DFT results

[r2SCAN meta-GGA] LaY4N5 [R-3m]: formation energy = -1.86 eV/atom
[DFT (PBEsol)] Zn5STe4 [R3m, No. 160], (0001)-plane biaxial strain: +2.4%: lattice constant a = 4.302 Å, lattice constant c = 50.59 Å, density = 5.341 g/cm³, mean distance to the nearest neighbour = 2.554 Å, shortest distance from Te to its first shell of neighbours = 2.620 Å, longest distance from Te to its first shell of neighbours = 2.638 Å